Calculated properties

HSE06+D3 predicts that C14H12Cl6Si2 (P-1) (+1.5% biaxial strain in the (001) plane, other dimensions held) (remark: doubtful) has a conduction-band effective mass of 2.58 m₀.
rMS-RPBEl predicts that C$_{6}$H$_{8}$Al$_{2}$O$_{4}$ (P$\bar{1}$, No. 2) (+2% uniaxial strain along [001], other dimensions held) has a conduction-band effective mass of 0.86 m₀.
HISS predicts that SrCr$_{2}$O$_{5}$ (P2$_{1}$/m, No. 11) has a conduction-band effective mass of 3.44 m₀.
SOGGA11 predicts that gallium dibromide (C2/m, No. 12) (at 6 GPa) (remark: doubtful) has a conduction-band effective mass of 0.36 m₀.
DFT-r2SCAN gives niobium(V) oxide (Pmma, No. 51) (+2% biaxial strain in the (001) plane) a conduction-band effective mass of 0.57 m₀. When unstrained Nb2O5 (phase not stated) is measured, the electron mass is 3 m_e (density-of-states).
HSE06+D3 predicts that magnesium metagermanate (P2$_{1}$/m, No. 11) (-3% uniaxial strain along [010]) has a conduction-band effective mass of 0.39 m₀.
r2SCAN+D3(BJ) gives Sb2O3 (P21/m) (at 2 GPa) (remark: doubtful) a conduction-band effective mass of 1.59 m₀.
r2SCAN+D4 predicts that CB$_{4}$Cl$_{6}$O (R3m, No. 160) (at 1.5 GPa) (remark: doubtful) has a conduction-band effective mass of 1.85 m₀.
DFT-HSE06 predicts that Li$_{5}$AsO$_{5}$ (C2/m, No. 12) has a conduction-band effective mass of 0.59 m₀.
r2SCAN+D4 predicts that 15R-SiC (R3m) (+2.25% shear strain between [11-20] and [1-100]) has a conduction-band effective mass of 0.35 m₀. Experimentally, unstrained SiC (15R, R3m) has an electron mass of 1 m_e.
DFT-r2SCAN gives Nb2MoO8 (Cmm2) a conduction-band effective mass of 1.52 m₀.
r2SCAN+rVV10 predicts that CdHg$_{3}$Zn$_{4}$Te$_{8}$ (P3m1, No. 156) has a conduction-band effective mass of 0.05 m₀.
DFT-r2SCAN gives FePtSb$_{6}$ (C2/m, No. 12) (remark: doubtful: the gap is so narrow that the bands may be inverted) a conduction-band effective mass of 0.07 m₀.
DFT (LDA) gives AlAsO4 (Cmcm) a conduction-band effective mass of 0.39 m₀.
SCAN gives Cu$_{4}$Al$_{2}$InBS$_{8}$ (C2, No. 5) (-0.5% biaxial strain in the (001) plane) a conduction-band effective mass of 0.26 m₀.
LAK predicts that Cu2MoO4 (Fd-3m) has a conduction-band effective mass of 1.47 m₀.